Computed values

## YAu (Cmcm), (100) slab, film 11.1 angstroms in thickness
r2SCAN meta-GGA results
workfunction: 3.32 eV

## GaAlBAs3 (Imm2), (100) slab, film 11.3 angstroms in thickness
DFT (PBEsol) results
remark: doubtful
workfunction: 4.77 eV

## MoRhPt (I4mm), (110) surface, 3.9 Å film
BEEF-vdW results
workfunction: 5.07 eV

## MgAg5Ga6 (C2/m), (010) slab, film 13.2 angstroms in thickness
DFT-LDA results
workfunction: 4.63 eV

## Co4AgSe8 (F-43m), (001) slab, film 5.0 angstroms in thickness
r2SCAN meta-GGA results
workfunction: 5.16 eV

## RhCo2 (P4/nmm), (100) slab, film 3.9 angstroms in thickness
DFT (PBEsol) results
workfunction: 4.57 eV

## Ba2In3Bi2, (100) thin film, ca. 12 Å thick, in the ordered crystal's own setting, outermost Bi sites occupied by As
DFT-LDA results
workfunction: 3.45 eV

## VRh2Ga (P4/mmm), (110) slab, film 7.9 angstroms in thickness
r2SCAN-L results
workfunction: 4.64 eV

## Ta3VW2 (P4/mmm), (110) slab, film 9.0 angstroms in thickness
SOGGA results
workfunction: 4.84 eV

## CaNi4Sn2 (I4/mcm), (101) slab, film 8.1 angstroms in thickness
DFT-LDA results
workfunction: 4.11 eV

## CaYIr, (110) thin film, ~7 Å thick, outermost Ca replaced by Sr
DFT (PBEsol) results
workfunction: 2.83 eV

## La3Pd2Sn4 (C2/m), (010) slab, film 9.4 angstroms in thickness
SOGGA results
workfunction: 3.58 eV

## HfWO4, (100) thin film, thickness ≈ 10 Å, indexed as {110} in the underlying tetragonal cell, Se substituted for the outermost O
DFT-LDA results
workfunction: 5.41 eV

## AgCuGa4 (P4/mmm), (101) slab, film 10.2 angstroms in thickness
r2SCAN+rVV10 results
workfunction: 4.41 eV

## MgHfZn (P4/nmm), (100) slab, film 4.8 angstroms in thickness
r2SCAN meta-GGA results
workfunction: 3.49 eV

## PtGaSi, (101) thin film, approximately 10 Å thick, indexed in the unit cell of the ordered structure
DFT (PBEsol) results
workfunction: 4.78 eV

## SrMg2Ag (Cmcm), (001) slab, film 16.9 angstroms in thickness
DFT (PBEsol) results
workfunction: 3.33 eV

## Ru2CoAl2 (I4/mmm), (001) slab, film 7.0 angstroms in thickness
HISS results
workfunction: 3.37 eV

## Fe3Sn (Pm-3m), (111) slab, film 8.6 angstroms in thickness
DFT-LDA results
workfunction: 4.55 eV

## CaNi2Ga2, (100) thin film, ~8 Å thick, outermost Ca replaced by Sr
vdW-DF3-opt2 results
workfunction: 3.80 eV

## Zr2Sn (I4/mmm), (110) slab, film 13.1 angstroms in thickness
r2SCAN meta-GGA results
workfunction: 4.14 eV

## InTeS2 (R-3m), (11-20) slab, film 13.2 angstroms in thickness
DFT (PBEsol) results
workfunction: 4.68 eV

## Ti4Fe5Ga (P4/mmm), (110) slab, film 4.1 angstroms in thickness
r2SCAN+rVV10 results
remark: doubtful
workfunction: 4.22 eV

## Pd2Au5Ag2, (001) film, about 8 Å thick (on the ordered crystal's own axes), with Zn for the outermost Au
rev-vdW-DF2 results
workfunction: 4.36 eV